Simulation summary

additional O atom in a-W2N, mean over cells, most stable site half filled in equilibrium with ideal triplet O2 gas by RPBE on rescaled r2SCAN geometries (remark: not checked against measurements; a cell of the glass isn't fully settled; a learned potential made the glass) => log₁₀ P (gas pressure P in bar) at 25 °C -71.4, log₁₀ P (gas pressure P in bar) at 100 °C -55.1, log₁₀ P (gas pressure P in bar) at 400 °C -26.3
the reaction AlH* → Al* + H* on Rh(111) by rev-vdW-DF2 (remark: an earlier saddle may be higher) => Al-H bond length in the transition state (breaking bond) 2.33 Å, magnitude of the imaginary vibrational wavenumber at the saddle point, slab kept rigid 311 1/cm, net Bader charge of the adsorbate at the transition state 1.11 e, ZPVE correction to the forward barrier height -0.04 eV
2H-AlN, antimony atom occupying a nitrogen lattice site (Sb_N), lowest-energy configuration for each charge state by hybrid DFT (HSE06) (remark: not checked against measurements) => lowest eigenvalue of the elastic dipole tensor in charge state +1, with the Fermi level at the VBM (positive for lattice expansion) 28.0 eV, median eigenvalue of Pij for q = +1 and EF = Ev (positive = lattice expansion) 30.4 eV, largest eigenvalue of the defect force-dipole tensor at charge +1, with the Fermi level at the valence band edge (positive when the defect expands the lattice) 30.4 eV
amorphous In-Ga mixed oxide with a molar In-to-Ga ratio of 2:1, O atom (bonded to 1 In and 2 Ga; 2.60 Å from the defect) at interstitial H (charge +1; as a hydroxyl; nearest metals Ga at 2.5 Å, Ga at 2.6 Å, In at 2.7 Å, In at 2.8 Å and In at 2.9 Å) by LAK on r2SCAN geometries (remark: such values missed their lab check; a learned potential made the glass) => electric quadrupole coupling constant C_Q of the O-17 nucleus 4.19 MHz